Formula, Space group, Case, Method, Result
orthorhombic ordered Ge₀.₈₇₅Si₀.₁₂₅, "Cmm2, orthorhombic", -1% biaxial strain in the (001) plane, MS2, "energy relative to the unstrained cell 2.687 meV/atom; mean in-plane stress, positive in tension -1.898 GPa"
rhombohedral MgInAlO₄, "R3m, rhombohedral", +1% uniaxial strain along [0001], SevenNet-l3i5 (machine-learned potential), "energy relative to the unstrained cell 0.649 meV/atom; uniaxial stress, positive in tension 1.818 GPa"
α-cristobalite silicon(IV) oxide, -, +1.2% uniaxial strain along [100], BKS (force field), "energy relative to the unstrained cell 0.384 meV/atom; uniaxial stress, positive in tension 0.696 GPa"
palladium ditelluride (PdTe₂), -, "isolated sheet, +1% biaxial strain in its plane", MACE-MPA-0 (machine-learned potential), "energy relative to the unstrained cell 1.514 meV/atom; mean in-plane stress, positive in tension 0.364 N/m"
MnFeTe₂, -, "isolated sheet, +2% uniaxial strain in its plane, at right angles to a shortest lattice vector, other dimensions held", SevenNet-0 (machine-learned potential), "energy relative to the unstrained cell 1.825 meV/atom; uniaxial stress, positive in tension 0.815 N/m"
monoclinic KFeSe₂, "C2/c, monoclinic", "+1.5% biaxial strain in the (001) plane, other dimensions held", SevenNet-0 (machine-learned potential), "energy relative to the unstrained cell 1.003 meV/atom; mean in-plane stress, positive in tension 0.362 GPa"
SrSn2As2, R-3m, +1.6% biaxial strain in the (0001) plane, DFT (r2SCAN), "energy relative to the unstrained cell 4.648 meV/atom; mean in-plane stress, positive in tension 1.671 GPa"
trigonal In₄Ga₃AlN₈, "P3m1, trigonal", -0.5% biaxial strain in the (11-20) plane, DFT (r2SCAN), "energy relative to the unstrained cell 0.724 meV/atom; mean in-plane stress, positive in tension -1.552 GPa"
cubic disilver selenide (Ag₂Se), "Fm-3m, cubic", "+2.4% biaxial strain in the (001) plane, other dimensions held", PET-OMAD-S (machine-learned potential), "energy relative to the unstrained cell 10.02 meV/atom; mean in-plane stress, positive in tension 2.905 GPa"
In7AlN8, Pm, +1% biaxial strain in the (001) plane, PET-OMAD-S (machine-learned potential), "energy relative to the unstrained cell 2.299 meV/atom; mean in-plane stress, positive in tension 2.470 GPa"
tetragonal Ba₃ZrTi₂O₉, "P4/mmm, tetragonal", +1% biaxial strain in the (001) plane, DFT-PBEsol, "energy relative to the unstrained cell 2.614 meV/atom; mean in-plane stress, positive in tension 3.369 GPa"
tetragonal Pb₂AlNbO₆, "P4/mmm, tetragonal", +2% biaxial strain in the (001) plane, DFT-PBE, "energy relative to the unstrained cell 8.893 meV/atom; mean in-plane stress, positive in tension 5.761 GPa"